Simulation summary

The band of the O-H stretch of OH bonded to Si (2 modes per cell) at the reacting site before the step O-H* + O-Ru(C5H5)* → (O)2Ru* + CpH (earlier: RuCp2 binds at O-H and loses Cp as CpH) on amorphous SiO₂ surface carrying 4.1 × 10¹⁴ OH/cm² (supercell cross-section 1.5 nm²) was studied in DFT-PBEsol (remark: not checked against measurements; one small patch, and a learned potential made the glass; rough, from few k-points), where its infrared intensity (per cell, summed over both in-plane directions) equals 170 km/mol.